Simulation summary

Task: estimate the r2SCAN result for ZrTi4Be5 [P4/mmm].
Answer: density 4.13 g/cm3, energy above the lowest-energy combination of other phases 44 meV/atom, E_coh 4.49 eV atom⁻¹ and DOS at the Fermi level 0.21 per eV per atom

Q: What does r2SCAN+rVV10 give for LiAg₂VO₄ [P-42c]?
A: The density is 5.47 g/cm3 and the E_coh is 4.68 eV atom⁻¹.

Q: What does r2SCAN+U give for KMnFeF₇ [Imma]?
A: The density is 3.16 g/cm3 and the energy above the lowest-energy combination of other phases is 13 meV/atom.

Q: What does r2SCAN+rVV10 give for LiCu₃Se₃ [Pmmn]?
A: The density is 5.54 g/cm3, the energy above the lowest-energy combination of other phases is 33 meV/atom, the E_coh is 3.57 eV atom⁻¹ and the DOS at the Fermi level is 0.46 per eV per atom.

Q: What does PBEsol give for LaB2O4Cl [C2]?
A: The density is 4.06 g/cm3.

Q: What does PBE give for ZrCo2Si4 [Cmcm]?
A: The density is 5.48 g/cm3, the energy above the lowest-energy combination of other phases is 47 meV/atom, the E_coh is 5.53 eV atom⁻¹ and the DOS at the Fermi level is 0.38 per eV per atom.

Task: estimate the r2SCAN result for ZrPt₂Cu [Pmmn].
Answer: density 14.39 g/cm3, energy above the lowest-energy combination of other phases -33 meV/atom, E_coh 6.13 eV atom⁻¹ and DOS at the Fermi level 0.35 per eV per atom

Task: estimate the r2SCAN result for BaAuSn [P-6m2].
Answer: density 7.96 g/cm3, E_coh 3.69 eV atom⁻¹ and DOS at the Fermi level 0.67 per eV per atom

Task: estimate the r2SCAN+rVV10 result for BaSnS2 [P21/c].
Answer: density 4.74 g/cm3, energy above the lowest-energy combination of other phases 37 meV/atom and E_coh 4.45 eV atom⁻¹
Measurements on it find a density of 4.65 g/cm³ (monoclinic, calculated from X-ray cell).

Q: What does r2SCAN+U give for Ag3Mo3F22 [P4/m]?
A: The density is 3.57 g/cm3, the energy above the lowest-energy combination of other phases is 52 meV/atom and the DOS at the Fermi level is 0.15 per eV per atom.

Task: estimate the r2SCAN result for Mg3CrN4 [Pmn21].
Answer: density 3.14 g/cm3, energy above the lowest-energy combination of other phases -48 meV/atom and E_coh 4.35 eV atom⁻¹

Task: estimate the r2SCAN result for Be(BF₄)F [P2₁2₁2₁].
Answer: density 2.01 g/cm3, energy above the lowest-energy combination of other phases 16 meV/atom and E_coh 5.25 eV atom⁻¹